| Formula | Space group | Case | Theory | Remark | Result |
|---|---|---|---|---|---|
| amorphous InGaZnO_x (In/Ga/Zn molar ratio 1/2/1) | - | O atom (bonded to 2 Ga and 1 Zn; 3.55 Å from the defect) at interstitial H (charge +1; as a hydroxyl; nearest metals Ga at 2.4 Å, Ga at 2.4 Å, Zn at 2.6 Å, Zn at 2.7 Å and In at 2.8 Å) | r2SCAN meta-GGA | such values missed their lab check; a learned potential made the glass | C_Q(¹⁷O) 5.79 MHz; asymmetry ηQ of the quadrupole coupling tensor 0.29 |
| the reaction Ti(N(CH3)2)3(Cp)* → Ti(cyclo[CCHCHCHCH])(N(CH3)2)3* + H* on N/Ti-terminated TiN(100) | - | - | r2SCAN+rVV10//rev-vdW-DF2 | the same calculation in rev-vdW-DF2 missed its lab check | Ea from the adsorbed reactant 1.23 eV |
| clean Ge-terminated Si(001)-(2×1) | - | neutral N atom on Si's site, 2.36 nm² cell | r2SCAN+rVV10 | - | ⟨d(N–host)⟩, layer 9 1.84 angstrom |
| CH₃OH* on Rh(211) with C5H5 preadsorbed at 1.7 nm⁻² | - | 1.78 nm² cell | RPBE//rev-vdW-DF2 | the same calculation in rev-vdW-DF2 missed its lab check on clean surfaces; the search may have missed a lower arrangement of the layer; the clean surface's cell may differ in width | ΔE_ads relative to the clean surface (positive = weaker adsorption) 0.25 eV |
| bare CoSi2(111), ending in a Si-Co-Si trilayer | - | ordered monolayer of the phosphonic acid C18H39O3P (R-PO(OH)2 → RPO3H* + ½ H2, R = octadecyl), 4.1 molecules per nm², 2 per cell | BEEF-vdW on rev-vdW-DF2 geometries | not checked against measurements | work function of the surface without the monolayer 5.37 eV |
| zinc-blende CdTe | F-43m | Na on Cd's site next to interstitial H, in its lowest form at each charge | HSE06 hybrid DFT | not checked against measurements | defect relaxation volume for q = 0 11.5 Å3; strain derivative of the formation energy in charge state 0 under tensile biaxial strain in the (001) plane -20 meV/%; minimum ∂E_form/∂ε over orientations, uniaxial tension along [110] with lateral relaxation, charge state 0 -23 meV/%; dE_f/dε for uniaxial stress ∥ [110] (ε > 0 in tension, q = 0, max. over orientations) 3 meV/% |
| reaction Ni(C₂H₄)(CO)₂(g) → Ni(C₂H₄)(CO)(g) + CO(g) | - | - | CCSD(T)//ωB97X-D3(BJ) | not checked against measurements; some of this molecule's thresholds have a large triples correction | energy required to break the bond at T = 0 K 1.64 eV |
| orthorhombic Mo1 N1 | Pnma | V_Mo–F complex, F next to 2 Mo and 3 N, host N displaced off the lattice sites | r2SCAN meta-GGA | not checked against measurements | vacancy trapping energy of interstitial fluorine neglecting zero-point energy (positive when trapping is favorable) 2.02 eV; Eb of interstitial F to the vacancy (with ZPE, Eb > 0 for attraction) 2.03 eV |
| amorphous InGaZnO_x (In/Ga/Zn molar ratio 3/2/1) | - | In atom (bonded to 5 O; 3.78 Å from the defect) at an O vacancy holding two H (charge +2; as one H on metal and a hydroxyl; the missing O was bonded to 2 In, 1 Ga and 1 Zn; nearest metals Zn at 1.8 Å, Ga at 1.9 Å, In at 2.8 Å, In at 2.8 Å and In at 3.2 Å) | r2SCAN meta-GGA | such values missed their lab check, which had only other elements; a learned potential made the glass | ¹¹⁵In NQCC (C_Q) 272 MHz; asymmetry ηQ of the quadrupole coupling tensor 0.73 |
| polar orthorhombic (Pca21) Hf0.5Zr0.5O2 with Sr on 3.12% of the cation sites and compensating vacancies on 1.56% of the O sites | - | (111) film at +1% biaxial strain, one quasi-random Zr16Hf15SrO63 cell, uniform polarization reversal with oxygen crossing the cation planes, through Pbcm | r2SCAN+rVV10 | - | average anion displacement relative to the cations 0.713 angstrom; anion effective charge Z_eff averaged over its displacement -2.02 e |
| wurtzite ZnO(0001) carrying 5.6 bridging OH groups per nm² | - | etch step *Zn + *OH + HI(g) → *Zn-I + H2O(g) (HI turning OH into H2O), 1.08 nm² cell | r2SCAN+rVV10 | not checked against measurements; the polar slab has an unscreened field | energy of reaction for infinitely separated reactants and products -1.39 eV; rxn energy (sep. reactants → sep. products, best site found) -1.59 eV; energy of the adsorbed products relative to the separated reactants -2.55 eV |
| diffusion of the substitutional Cl–Ru-vacancy pair along the Σ3 (111)[11̄0] STGB of CsCl-type RuAl | - | - | r2SCAN meta-GGA | not checked against measurements | point-defect segregation energy from bulk RuAl (negative if exothermic) -3.13 eV |